Simulation summary

S on O's site next to Sr on Hf's site in monoclinic HfO2 (P21/c) (charge -1, spin 1/2, on the O site with 3 Hf at a mean 2.08 Å, about C1 symmetry, nucleus: O with 3 Hf at 2.06 to 2.25 Å and 1 S at 2.33 Å, 2.33 Å from the atom with the most spin) was studied in PBEsol on HSE06 geometries (remark: this charge is never the stable one), where its isotropic ¹⁷O hyperfine coupling a equals -39.7 MHz, its axial ¹⁷O hyperfine coupling b (A∥ = a + 2b) equals -42.5 MHz, its quadrupole coupling eQVzz/h of ¹⁷O equals -2.81 MHz and its net spin on the atom (in its Voronoi cell) equals 0.266 electrons.
Within DD-PBE0 on HSE06 geometries, Mn substituting for Zr in monoclinic ZrO2 (P21/c, No. 14) (charge 0, spin 3/2, about C1 symmetry, nucleus: O with 1 Mn at 2.03 Å and 3 Zr at 2.18 to 2.29 Å, 2.03 Å from the atom with the most spin) is found to have an isotropic ¹⁷O hyperfine coupling a of 0.93 MHz, an axial ¹⁷O hyperfine coupling b (A∥ = a + 2b) of 1.97 MHz, a quadrupole coupling eQVzz/h of ¹⁷O of -3.53 MHz and a net spin on the atom (in its Voronoi cell) of -0.018 electrons.